| crystal | space group | method | superconducting transition temperature from anisotropic Eliashberg theory with the r2SCAN functional [K] |
|---|---|---|---|
| rhombohedral GaSnO2 (gallium tin oxide) | R-3m, No. 166 | anisotropic Eliashberg theory in r2SCAN | 0.2 |
| Sr3Au4Ge4 | Immm | anisotropic Eliashberg theory in r2SCAN | 1.9 |
| C54-titanium disilicide | - | anisotropic Eliashberg theory in r2SCAN | 0.0 |